{"compound": "rhombohedral perovskite GaLaO3", "system": "under an applied pressure of 15 GPa", "method": "PET-OMat-S (machine-learned potential)", "orientation-averaged phonon thermal conductivity at room temperature [W/(m K)]": 4.337, "κ_L perpendicular to c at room temperature [W/(m K)]": 3.943, "lattice thermal conductivity κ_L along c at room temperature [W/(m K)]": 5.125, "average κ_L at room temperature (isotopically pure) [W/(m K)]": 4.352}
{"compound": "NbLiO2", "space_group": "P63/mmc, hexagonal", "method": "r2SCAN meta-GGA", "orientation-averaged phonon thermal conductivity at room temperature [W/(m K)]": 20.85, "κ_L perpendicular to c at room temperature [W/(m K)]": 28.55, "lattice thermal conductivity κ_L along c at room temperature [W/(m K)]": 5.443, "average κ_L at room temperature (isotopically pure) [W/(m K)]": 21.19}
{"compound": "antifluorite Na2Se", "method": "PET-OMAD-S (machine-learned potential)", "orientation-averaged phonon thermal conductivity at room temperature [W/(m K)]": 3.391, "average κ_L at room temperature (isotopically pure) [W/(m K)]": 3.420}
{"compound": "ordered Ga0.25Al0.75P0.25As0.75", "space_group": "Amm2, orthorhombic", "method": "PET-OMat-S (machine-learned potential)", "orientation-averaged phonon thermal conductivity at room temperature [W/(m K)]": 37.55, "average κ_L at room temperature (isotopically pure) [W/(m K)]": 38.07}
{"compound": "wurtzite BP", "space_group": "P63mc", "expt.": "BP (F-43m): thermal conductivity 490 W/(m K); BP (zincblende, F-43m): thermal conductivity 4.6 W/(cm K)", "method": "DFT (PBEsol)", "orientation-averaged phonon thermal conductivity at room temperature [W/(m K)]": 433.5, "κ_L perpendicular to c at room temperature [W/(m K)]": 461.2, "lattice thermal conductivity κ_L along c at room temperature [W/(m K)]": 378.0, "average κ_L at room temperature (isotopically pure) [W/(m K)]": 472.9}
{"compound": "IrAsTe", "space_group": "P213, cubic", "method": "PET-MAD-S 1.6 (machine-learned potential)", "orientation-averaged phonon thermal conductivity at room temperature [W/(m K)]": 19.01, "average κ_L at room temperature (isotopically pure) [W/(m K)]": 19.43}
{"compound": "TiGeO4", "space_group": "P21/c, monoclinic", "method": "PET-OMAD-S (machine-learned potential)", "orientation-averaged phonon thermal conductivity at room temperature [W/(m K)]": 7.440, "average κ_L at room temperature (isotopically pure) [W/(m K)]": 7.496}
{"compound": "ordered Hf0.5Zr0.5O2", "space_group": "Cmmm, orthorhombic", "system": "ε_biax = +1.5% in the (100) plane", "method": "PET-MAD-S 1.6 (machine-learned potential)", "orientation-averaged phonon thermal conductivity at room temperature [W/(m K)]": 14.23, "average κ_L at room temperature (isotopically pure) [W/(m K)]": 14.34}